Simulation summary

Compound & Theory & N-Si distance in the transition state (breaking bond) [Å] & Magnitude of the transition state's imaginary frequency (rigid slab) [cm-1] & Net Bader charge on the adsorbate in the transition state [e] & Zero-point correction to the forward barrier [eV] \\
\hline
bond scission of adsorbed SiH2N(CH3)2 that gives N(CH3)2* and SiH2* on the Si-terminated (110) surface of Mo5Si3 & rev-vdW-DF2 & 2.69 & 180 & -0.65 & -0.04 \\
SiN dissociation step on Ni/Si-terminated NiSi(111) (SiN(a) → N(a) + Si(a)) & rev-vdW-DF2 & 2.49 & 293 & -1.75 & -0.03 \\